Computed values

Task: estimate the r²SCAN result for Al9Ni2Sr (space group P6/mmm, hexagonal).
Answer: square root of the Fermi-surface average of v_F² 6.39 10⁵ m/s, Drude plasma frequency for E ∥ a 3.92 eV, plasma frequency for light polarized along b 3.92 eV and plasma energy along the c direction 4.77 eV

Task: estimate the r²SCAN result for IrNiDy2 (space group P2_1/m, monoclinic).
Answer: square root of the Fermi-surface average of v_F² 4.74 10⁵ m/s, Drude plasma frequency for E ∥ a 3.18 eV, plasma frequency for light polarized along b 3.92 eV and plasma energy along the c direction 3.92 eV

Task: estimate the r²SCAN result for Cu2HfIn (space group P63/mmc).
Answer: square root of the Fermi-surface average of v_F² 5.41 10⁵ m/s, Drude plasma frequency for E ∥ a 3.59 eV, plasma frequency for light polarized along b 3.59 eV and plasma energy along the c direction 4.19 eV

Q: What does r²SCAN give for LaMgAl4 (space group P6/mmm)?
A: The square root of the Fermi-surface average of v_F² is 6.44 10⁵ m/s, the Drude plasma frequency for E ∥ a is 5.10 eV, the plasma frequency for light polarized along b is 5.10 eV and the plasma energy along the c direction is 2.34 eV.

Task: estimate the r²SCAN result for Al8IrHf2 (space group P4/mmm, tetragonal).
Answer: square root of the Fermi-surface average of v_F² 6.70 10⁵ m/s, Drude plasma frequency for E ∥ a 5.56 eV, plasma frequency for light polarized along b 5.56 eV and plasma energy along the c direction 3.17 eV

Task: estimate the r²SCAN result for Al3PdHf2 (space group P6_3/mmc, hexagonal).
Answer: square root of the Fermi-surface average of v_F² 3.69 10⁵ m/s, Drude plasma frequency for E ∥ a 2.98 eV, plasma frequency for light polarized along b 2.98 eV and plasma energy along the c direction 4.43 eV

Q: What does r²SCAN give for Al6Cu6Y (space group Immm, orthorhombic)?
A: The square root of the Fermi-surface average of v_F² is 8.22 10⁵ m/s.

Q: What does r²SCAN give for Sn7Rh12Ca2 (space group P-6, hexagonal)?
A: The square root of the Fermi-surface average of v_F² is 1.90 10⁵ m/s, the Drude plasma frequency for E ∥ a is 1.63 eV, the plasma frequency for light polarized along b is 1.63 eV and the plasma energy along the c direction is 2.04 eV.

Task: estimate the r²SCAN result for orthorhombic TiNiSi (space group Pnma).
Answer: square root of the Fermi-surface average of v_F² 2.32 10⁵ m/s, Drude plasma frequency for E ∥ a 0.88 eV, plasma frequency for light polarized along b 1.23 eV and plasma energy along the c direction 0.96 eV

Q: What does r²SCAN give for Al2Ti (space group I4_1/amd, tetragonal)?
A: The square root of the Fermi-surface average of v_F² is 4.65 10⁵ m/s, the Drude plasma frequency for E ∥ a is 3.66 eV, the plasma frequency for light polarized along b is 3.66 eV and the plasma energy along the c direction is 2.70 eV.

Task: estimate the r²SCAN result for NiMn2 (space group Immm, orthorhombic).
Answer: square root of the Fermi-surface average of v_F² 4.69 10⁵ m/s, Drude plasma frequency for E ∥ a 3.98 eV, plasma frequency for light polarized along b 5.13 eV and plasma energy along the c direction 5.14 eV

Task: estimate the r²SCAN result for Y2Cu3Si (space group Pmm2).
Answer: square root of the Fermi-surface average of v_F² 5.26 10⁵ m/s, Drude plasma frequency for E ∥ a 5.67 eV, plasma frequency for light polarized along b 4.03 eV and plasma energy along the c direction 4.45 eV

Task: estimate the r²SCAN result for Mn2Al13 (space group P-1).
Answer: square root of the Fermi-surface average of v_F² 4.15 10⁵ m/s, Drude plasma frequency for E ∥ a 3.15 eV, plasma frequency for light polarized along b 3.54 eV and plasma energy along the c direction 3.06 eV

Task: estimate the r²SCAN result for Ir3Fe (space group Pm-3m, cubic).
Answer: square root of the Fermi-surface average of v_F² 3.77 10⁵ m/s, Drude plasma frequency for E ∥ a 5.08 eV, plasma frequency for light polarized along b 5.08 eV and plasma energy along the c direction 5.08 eV

Q: What does r²SCAN give for C15 ZrCo2 (space group Fd-3m)?
A: The square root of the Fermi-surface average of v_F² is 2.99 10⁵ m/s, the Drude plasma frequency for E ∥ a is 3.21 eV, the plasma frequency for light polarized along b is 3.21 eV and the plasma energy along the c direction is 3.21 eV.

Task: estimate the r²SCAN result for Ni7Si3 (space group C2/m, monoclinic).
Answer: square root of the Fermi-surface average of v_F² 3.34 10⁵ m/s, Drude plasma frequency for E ∥ a 4.28 eV, plasma frequency for light polarized along b 3.75 eV and plasma energy along the c direction 3.15 eV